## iridium monosilicide (space group Pnma, #62), nickel replacing silicon
r2SCAN results
remark: not checked against measurements
solution energy of Ni relative to bulk Ni and bulk Si: 2.72 eV

## Ni2Al3 (space group P-3m1), Re on Ni's site, rich limits set by the pure elements or spontaneous vacancies, ignoring other compounds
r2SCAN results
remark: not checked against measurements
defect formation energy of dissolved Re, Ni-rich chemical potentials, bulk Re reference: 2.37 eV
defect formation energy of dissolved Re, Al-rich chemical potentials, bulk Re reference: 0.77 eV

## Mo2C (space group Pbcn), Bi on C's site, rich limits set by the pure elements or spontaneous vacancies, ignoring other compounds
RPBE on r²SCAN geometries results
remark: not checked against measurements
defect formation energy of dissolved Bi, Mo-rich chemical potentials, bulk Bi reference: 8.34 eV
defect formation energy of dissolved Bi, C-rich chemical potentials, bulk Bi reference: 8.89 eV

## RhAl (space group Pm-3m), interstitial Br, most stable site, Br next to 2 Al and 4 Rh, Br taken from Br2 gas
PBEsol on rescaled r²SCAN geometries results
remark: not checked against measurements; the small cell strains the interstitial, raising its energy
solution energy E_sol excluding zero-point energy: 8.74 eV
solution energy E_sol with r²SCAN ZPE: 8.78 eV

## Ta4N5 (space group I4/m, #87), zinc replacing tantalum
r2SCAN results
remark: not checked against measurements
solution energy of Zn relative to bulk Zn and bulk Ta: 2.59 eV

## added Ru atom in a-GeO2, in the 0 charge state, mean over the most stable site of each cell
PBEsol on r²SCAN geometries results
remark: not checked against measurements; a learned potential made the glass
E_sol (ref. bulk Ru): 2.97 eV
insertion energy relative to an isolated Ru atom: -4.80 eV

## zirconium disilicide (space group Cmcm, #63), osmium replacing zirconium, Δμ_i ≤ 0 and vacancy E_f ≥ 0 as the only bounds on the rich limits, no limits from other compounds
optB86b-vdW on r²SCAN geometries results
remark: not checked against measurements
defect formation energy of dissolved Os, Zr-rich chemical potentials, bulk Os reference: 3.39 eV
defect formation energy of dissolved Os, Si-rich chemical potentials, bulk Os reference: 1.38 eV

## molybdenum monocarbide (space group P-6m2, #187), rhodium replacing carbon, Δμ_i ≤ 0 and vacancy E_f ≥ 0 as the only bounds on the rich limits, no limits from other compounds
RPBE on r²SCAN geometries results
remark: not checked against measurements
defect formation energy of dissolved Rh, Mo-rich chemical potentials, bulk Rh reference: 5.82 eV
defect formation energy of dissolved Rh, C-rich chemical potentials, bulk Rh reference: 6.19 eV